DFT results

crystal	symmetry	system	functional	remark	quadrupolar coupling constant χ of oxygen-17 [MHz]	Voronoi atomic spin population ρ [electrons]
α-quartz silicon dioxide	#154	C in an interstitial position, charge +1, spin 1/2, about C1 symmetry, nucleus: O with 2 Si at 1.58 to 1.64 Å, 3.87 Å from the atom with the most spin	r2SCAN on HSE06 geometries	a lower, rearranged state exists	-4.84	0.028